Calculated properties

DFT (r2SCAN) predicts that a film with its surfaces parallel to the (100) planes of PtNi (film thickness ~9 Å, {111}-oriented with respect to the parent cubic axes, Ru in place of the outermost Pt) has a net magnetic moment μ of 1.02 μB per atom. DFT (r2SCAN) predicts that the (001) surface plane of hafnium titanate (space group C2/m, monoclinic) (19.6 Å thick layer) has a calculated band gap E$_{g}$ of 3.58 eV. Experimentally, HfTiO4 (orthorhombic, Pbcn) has an optical gap of 3.42 eV (film, as deposited, indirect allowed transition, XPS Hf:Ti 0.48:0.52, optical absorption). EAM (force field) gives Mo$_{2}$WTa$_{2}$ (space group I4mm, tetragonal) a B$_{0}$ of 233 GPa. rev-vdW-DF2 gives a neutral Zn vacancy defect (Vac$_\text{Zn}$) in ZnMgO$_{2}$ (space group P-4m2, tetragonal) (32-atom simulation cell, with respect to the elemental phases) (remark: doubtful: it includes the strain energy of another functional's geometry) a formation energy E$_{f}$ of 6.14 eV. DFT (r2SCAN) predicts that the (110) surface plane of PbSnS$_{2}$ (space group P4/mmm, tetragonal) (5.8 Å thick layer) has an electron affinity of 2.71 eV. r²SCAN+rVV10 gives the (11-20) surface plane of WTiC$_{2}$ (space group R-3m, rhombohedral) (9.1 Å thick layer) a work function Φ of 4.25 eV. PET-OMAD-S (machine-learned potential) predicts that TiZrC$_{2}$ (space group Pmmn, orthorhombic) (remark: without LO-TO splitting) has a highest Γ-point phonon frequency of 680 cm^-1. DFT-PBE predicts that the (001) surface plane of ST12 germanium (7.0 Å thick hydrogen-passivated film) has an electron affinity of 3.64 eV.